According to r2SCAN+rVV10, a β-Ga2O3(100) slab in vacuum (6 cation layers, bulk space group C2/m) (indexed on a 12.2 × 3.0 × 5.8 Å cell, 2×1 cell, with 2 × (O replaced by 2 F) on each face per 35 Å² cell) (remark: not checked against measurements) has a diagonal component of the surface stress tensor along the 6.08 Å cell edge (tension positive) of -3.08 N/m, a diagonal component of the surface stress tensor perpendicular to the 6.08 Å lattice vector (tension taken as positive) of -4.78 N/m and a shear surface stress abs(f_12) (axis 1 along the 6.08 Å lattice vector) of 0.00 N/m.